Computed values

Within r²SCAN+rVV10, Ba$_2$PdAuSb$_2$ (P-6m2, #187) is found to have a CIE 1976 lightness of 70, an a* of 2, a b* coordinate in CIELAB colour space of 7 and a C*$_{ab}$ of 8.

SrPdCuAs$_2$ (P4/nmm, #129) was studied in r²SCAN, where its CIE 1976 lightness equals 73, its a* equals 7, its b* coordinate in CIELAB colour space equals 26 and its C*$_{ab}$ equals 27.

Within r²SCAN, Zr$_2$TiPd$_3$ (Cmmm, #65) is found to have a CIE 1976 lightness of 76, an a* of 4, a b* coordinate in CIELAB colour space of 10 and a C*$_{ab}$ of 11.

Within r²SCAN, RuGe (Pnma, #62) is found to have a CIE 1976 lightness of 75, an a* of 0.00, a b* coordinate in CIELAB colour space of -1 and a C*$_{ab}$ of 1.